DFT results

La4O2Sb3Sr2 (#139) by r2SCAN+rVV10 => mean Bader charge (Sr) 1.44 e, mean Bader charge (La) 1.42 e, mean Bader charge (Sb) -1.90 e, mean Bader charge (O) -1.44 e
ScFeAl4 (Pmma) by DFT-r2SCAN => mean Bader charge (Sc) 1.47 e, mean Bader charge (Fe) -4.49 e, mean Bader charge (Al) 0.76 e
BeBr4GaRb (#11) by r2SCAN+rVV10 => mean Bader charge (Rb) 0.86 e, mean Bader charge (Be) 1.69 e, mean Bader charge (Ga) 0.70 e, mean Bader charge (Br) -0.81 e
O8Pa3Pu (#221) by r2SCAN+U => mean Bader charge (Pa) 2.80 e, mean Bader charge (Pu) 2.14 e, mean Bader charge (O) -1.32 e
AgBaI4Rb (#11) by r2SCAN+rVV10 => mean Bader charge (Rb) 0.84 e, mean Bader charge (Ag) 0.26 e, mean Bader charge (Ba) 1.52 e, mean Bader charge (I) -0.66 e
Ta2Ni9Sn (P4/mmm) by DFT-r2SCAN => mean Bader charge (Ta) 1.35 e, mean Bader charge (Ni) -0.35 e, mean Bader charge (Sn) 0.43 e
Ir2MnRu (#123) by DFT-r2SCAN => mean Bader charge (Mn) 0.92 e, mean Bader charge (Ru) 0.10 e, mean Bader charge (Ir) -0.51 e
K8I3Br4Cl (R-3m) by r2SCAN+rVV10 => mean Bader charge (K) 0.83 e, mean Bader charge (I) -0.81 e, mean Bader charge (Br) -0.84 e, mean Bader charge (Cl) -0.88 e
CoCuSn4 (#123) by DFT-r2SCAN => mean Bader charge (Co) -0.39 e, mean Bader charge (Cu) -0.36 e, mean Bader charge (Sn) 0.19 e
HfRh2Si (#63) by DFT-r2SCAN => mean Bader charge (Rh) -1.07 e, mean Bader charge (Hf) 1.79 e, mean Bader charge (Si) 0.36 e
LaRh5Sn2 (#71) by DFT-r2SCAN => mean Bader charge (La) 1.58 e, mean Bader charge (Rh) -0.54 e, mean Bader charge (Sn) 0.55 e
lanthanum aluminum germanide (#194) by DFT-r2SCAN => mean Bader charge (La) 1.34 e, mean Bader charge (Al) 0.95 e, mean Bader charge (Ge) -2.29 e
WC-type niobium nitride by DFT-r2SCAN => mean Bader charge (Nb) 1.59 e, mean Bader charge (N) -1.59 e
AuBaTe3Y (#63) by r2SCAN+rVV10 => mean Bader charge (Ba) 1.41 e, mean Bader charge (Y) 1.87 e, mean Bader charge (Au) -0.43 e, mean Bader charge (Te) -0.95 e
B4PuRe (#55) by DFT-r2SCAN => mean Bader charge (Pu) 1.51 e, mean Bader charge (Re) 0.38 e, mean Bader charge (B) -0.47 e
As2PbSn2 (#166) by r2SCAN+rVV10 => mean Bader charge (Pb) 0.68 e, mean Bader charge (Sn) 0.49 e, mean Bader charge (As) -0.83 e